formula; symmetry; case; method; remark; density of states within about 0.2 eV of the Fermi level [states/eV per atom]
(110) CaY₂Pd surface; P4/mmm; 10.0 Å thick film; DFT-r2SCAN; doubtful; 0.902